Relaxed structures from a DFT study of Si on B's site next to interstitial H in BAs (F-43m)

They can include metastable forms, forms that only their symmetry keeps from distorting, and reference structures, such as a clean host or a free molecule. Many lattices were held, and may come from another functional. Learned potentials proposed many of the starting structures, and made any amorphous part.

A supercell with the defect (32 As, 31 B, 1 H and 1 Si atoms), relaxed in r2SCAN:
65
Lattice="0 9.569 0 -9.569 0 0 0 0 9.569" pbc="T T T"
B -2.398 2.386 0.013
B -0.003 4.782 0.003
B -4.787 9.566 0.001
As -8.403 1.193 1.173
As -3.602 1.183 1.204
As -5.992 3.617 1.167
As -1.204 3.58 1.205
As -8.374 5.98 1.192
As -3.591 5.95 1.173
As -5.985 8.369 1.198
As -1.167 8.361 1.167
B -4.788 7.112 2.35
B -7.242 9.566 2.349
B -4.813 2.429 2.356
B -0.012 2.386 2.398
B -7.185 4.788 2.387
B -2.398 4.772 2.398
B -9.566 7.169 2.387
B -2.355 9.541 2.356
As -6.178 1.331 3.454
As -3.453 8.176 3.454
As -1.204 1.183 3.602
As -8.403 3.611 3.591
As -3.602 3.581 3.602
As -5.986 5.968 3.589
As -1.173 5.95 3.591
As -8.385 8.368 3.589
H -3.734 1.05 3.734
Si -4.613 0.172 4.612
B -7.242 2.435 4.788
B -2.355 2.429 4.813
B -9.554 4.8 4.787
B -4.787 4.784 4.787
B -2.349 7.112 4.788
B -7.177 7.176 4.778
B -0.001 9.566 4.787
As -8.385 1.195 5.986
As -5.985 3.587 5.985
As -1.167 3.617 5.992
As -8.367 5.986 5.975
As -3.589 5.968 5.986
As -6.002 8.352 6.001
As -1.198 8.368 5.985
As -3.454 1.331 6.177
B -7.177 0.007 7.177
B -9.566 2.398 7.185
B -4.787 2.435 7.242
B -7.174 4.792 7.174
B -2.387 4.788 7.185
B -9.561 7.179 7.174
B -4.778 7.176 7.177
B -2.349 9.566 7.242
As -5.985 1.195 8.385
As -1.173 1.194 8.403
As -8.373 3.592 8.373
As -3.591 3.611 8.403
As -5.975 5.987 8.367
As -1.192 5.98 8.374
As -8.367 8.378 8.367
As -3.589 8.368 8.385
B -7.184 2.398 9.566
B -4.787 4.8 9.554
B -7.174 7.179 9.562
B -2.386 7.169 9.566
B -9.554 9.567 9.554

A supercell with the defect (32 As, 31 B, 1 H and 1 Si atoms), relaxed in HSE06:
65
Lattice="0 9.569 0 -9.569 0 0 0 0 9.569" pbc="T T T"
B -2.399 2.386 0.013
B -0.003 4.781 0.003
B -4.787 9.566 0.001
As -8.404 1.193 1.174
As -3.603 1.182 1.206
As -5.992 3.617 1.168
As -1.205 3.58 1.205
As -3.591 5.949 1.174
As -8.374 5.979 1.193
As -5.985 8.368 1.198
As -1.168 8.361 1.168
B -4.788 7.112 2.349
B -7.242 9.565 2.349
B -4.813 2.428 2.357
B -0.013 2.386 2.399
B -7.185 4.787 2.387
B -2.399 4.772 2.399
B -9.566 7.169 2.387
B -2.356 9.541 2.357
As -6.179 1.333 3.452
As -3.451 8.174 3.452
As -1.206 1.182 3.603
As -8.404 3.611 3.591
As -3.603 3.579 3.603
As -1.174 5.949 3.591
As -5.986 5.968 3.589
As -8.386 8.368 3.589
H -3.725 1.06 3.724
Si -4.608 0.177 4.608
B -7.242 2.436 4.789
B -2.356 2.428 4.813
B -9.554 4.8 4.787
B -4.787 4.784 4.787
B -2.348 7.111 4.789
B -7.177 7.177 4.777
B -0.001 9.566 4.787
As -8.386 1.195 5.986
As -5.985 3.587 5.986
As -1.168 3.617 5.992
As -8.367 5.986 5.975
As -3.589 5.968 5.986
As -6.001 8.353 6
As -1.198 8.368 5.986
As -3.452 1.333 6.179
B -7.177 0.007 7.177
B -9.566 2.398 7.185
B -4.788 2.436 7.242
B -7.174 4.792 7.174
B -2.387 4.787 7.185
B -9.561 7.179 7.174
B -4.777 7.177 7.177
B -2.348 9.565 7.242
As -5.986 1.195 8.386
As -1.174 1.193 8.404
As -8.374 3.592 8.374
As -3.591 3.611 8.404
As -5.975 5.986 8.367
As -1.193 5.98 8.374
As -8.367 8.378 8.367
As -3.589 8.368 8.386
B -7.185 2.398 9.566
B -4.787 4.8 9.554
B -7.174 7.179 9.561
B -2.387 7.169 9.566
B -9.554 9.566 9.554

A supercell with the defect (32 As, 31 B, 1 H and 1 Si atoms), relaxed in PBEsol:
65
Lattice="0 9.569 0 -9.569 0 0 0 0 9.569" pbc="T T T"
B -2.398 2.386 0.012
B -0.003 4.781 0.004
B -4.788 9.566 0.001
As -8.404 1.193 1.173
As -3.603 1.182 1.204
As -5.992 3.616 1.169
As -1.205 3.58 1.205
As -3.591 5.95 1.173
As -8.374 5.979 1.193
As -5.986 8.368 1.199
As -1.169 8.361 1.169
B -4.79 7.111 2.349
B -7.242 9.563 2.349
B -4.806 2.426 2.359
B -0.011 2.386 2.399
B -7.185 4.787 2.387
B -2.399 4.773 2.399
B -9.566 7.168 2.387
B -2.359 9.547 2.359
As -6.182 1.337 3.448
As -3.447 8.171 3.448
As -1.203 1.182 3.603
As -8.404 3.611 3.591
As -3.603 3.581 3.603
As -1.173 5.949 3.591
As -5.987 5.968 3.59
As -8.385 8.367 3.59
H -3.712 1.074 3.711
Si -4.613 0.172 4.613
B -7.242 2.436 4.791
B -2.359 2.426 4.806
B -9.554 4.8 4.788
B -4.788 4.784 4.788
B -2.348 7.111 4.791
B -7.178 7.176 4.777
B 0 9.565 4.788
As -8.385 1.194 5.987
As -5.986 3.586 5.986
As -1.169 3.616 5.992
As -8.367 5.986 5.976
As -3.59 5.968 5.987
As -6.003 8.351 6.002
As -1.198 8.368 5.986
As -3.448 1.337 6.181
B -7.177 0.007 7.178
B -9.566 2.397 7.185
B -4.79 2.436 7.242
B -7.175 4.792 7.175
B -2.387 4.787 7.185
B -9.561 7.179 7.175
B -4.777 7.176 7.178
B -2.349 9.564 7.242
As -5.986 1.194 8.386
As -1.174 1.193 8.404
As -8.374 3.592 8.374
As -3.591 3.611 8.404
As -5.976 5.986 8.367
As -1.193 5.979 8.374
As -8.367 8.377 8.367
As -3.59 8.367 8.385
B -7.185 2.397 9.567
B -4.787 4.8 9.554
B -7.175 7.179 9.562
B -2.387 7.169 9.567
B -9.554 9.566 9.554

A supercell with the defect (32 As, 31 B, 1 H and 1 Si atoms), relaxed in RPBE:
65
Lattice="0 9.569 0 -9.569 0 0 0 0 9.569" pbc="T T T"
B -2.399 2.386 0.013
B -0.003 4.781 0.004
B -4.788 9.565 0.001
As -8.404 1.193 1.173
As -3.602 1.182 1.204
As -5.993 3.617 1.168
As -1.205 3.58 1.205
As -3.591 5.949 1.173
As -8.374 5.98 1.193
As -5.986 8.368 1.199
As -1.168 8.361 1.168
B -4.791 7.11 2.349
B -7.243 9.562 2.349
B -4.809 2.428 2.357
B -0.012 2.386 2.399
B -7.185 4.787 2.387
B -2.399 4.772 2.399
B -9.566 7.168 2.387
B -2.357 9.545 2.357
As -6.182 1.336 3.449
As -3.449 8.171 3.449
As -1.204 1.182 3.602
As -8.404 3.611 3.591
As -3.602 3.58 3.602
As -1.173 5.95 3.591
As -5.987 5.968 3.59
As -8.386 8.367 3.59
H -3.719 1.066 3.718
Si -4.61 0.175 4.609
B -7.243 2.436 4.792
B -2.357 2.428 4.809
B -9.553 4.801 4.788
B -4.788 4.784 4.788
B -2.349 7.111 4.792
B -7.176 7.177 4.778
B -0.001 9.565 4.788
As -8.386 1.194 5.987
As -5.986 3.586 5.986
As -1.168 3.617 5.992
As -8.366 5.987 5.976
As -3.59 5.968 5.987
As -5.998 8.356 5.997
As -1.198 8.368 5.986
As -3.449 1.335 6.181
B -7.176 0.007 7.176
B -9.567 2.397 7.185
B -4.791 2.435 7.243
B -7.175 4.792 7.175
B -2.387 4.787 7.186
B -9.561 7.179 7.175
B -4.777 7.177 7.176
B -2.349 9.562 7.243
As -5.986 1.194 8.386
As -1.174 1.194 8.404
As -8.374 3.592 8.374
As -3.59 3.611 8.404
As -5.976 5.988 8.366
As -1.192 5.98 8.374
As -8.366 8.377 8.366
As -3.59 8.367 8.386
B -7.185 2.397 9.567
B -4.788 4.8 9.553
B -7.175 7.179 9.562
B -2.387 7.168 9.567
B -9.553 9.566 9.553
